Computed values

compound, space group, case, functional, remark, result
alpha-quartz SiO2, -, "interstitial boron, net spin 1 μB at charge 0 and 0 μB at charge -1, in a metastable form at charge -1", DD-r²SCAN, one charge is never the lowest (negative U); a lower electronic state was found; one vibration describes it poorly; such values missed their lab check, "Huang–Rhys factor S for relaxation in charge state 0 from the geometry of charge state -1 100; effective phonon energy at charge 0, 0/-1 configuration coordinate 24 meV; Huang–Rhys factor S for relaxation in charge state -1 from the geometry of charge state 0 51; effective phonon energy at charge -1, 0/-1 configuration coordinate 38 meV; emission FWHM at 0 K for hole capture in charge state -1 0.67 eV"
monoclinic HfO2, P21/c, "W on Hf's site next to a vacancy of O, charge +1, spin 1/2, on the O site with 4 Hf at a mean 2.20 Å, about C1 symmetry, nucleus: Hf with 6 O at 2.00 to 2.23 Å, 3.48 Å from the atom with the most spin", DFT-HSE06, hardly checked against measurements for such a metal; the isotropic part lacks core polarization, principal component of A(¹⁷⁷Hf) with the smallest absolute value -10.3 MHz; ¹⁷⁷Hf A-tensor eigenvalue of intermediate magnitude -11.4 MHz; ¹⁷⁷Hf A-tensor eigenvalue of largest magnitude -13.9 MHz